Simulation summary

(1 1 0)-oriented RhWTi<sub>2</sub> surface [P4/mmm], slab thickness = 8.7 Å
functional: r2SCAN+rVV10
vacuum work function: 4.57 eV